Compound & Space group & Method & R at λ = 450 nm [%] & R at λ = 550 nm [%] & R at λ = 633 nm [%] & R at λ = 650 nm [%] \\
\hline
monoclinic Ba2C2At & C2/c, No. 15 & r2SCAN+rVV10 & 8 & 9 & 15 & 17 \\
orthorhombic Ba3In4Sn4 & Immm, No. 71 & DFT (r2SCAN) & 60 & 54 & 57 & 57 \\
orthorhombic CaNiZn & Imma, No. 74 & DFT (r2SCAN) & 56 & 57 & 58 & 58 \\
Pd6AuIn & P-6m2 & DFT (r2SCAN) & 51 & 57 & 63 & 63 \\
tetragonal YMg3Zn4 & P4/mmm, No. 123 & DFT (r2SCAN) & 68 & 69 & 69 & 70 \\
hexagonal Mg4Al5 & P6_3/mmc, No. 194 & DFT (r2SCAN) & 77 & 79 & 80 & 79 \\
LaCuSi3 & Cmmm & DFT (r2SCAN) & 53 & 55 & 57 & 58 \\
Ni3Cu & R-3m & DFT (r2SCAN) & 65 & 67 & 69 & 68 \\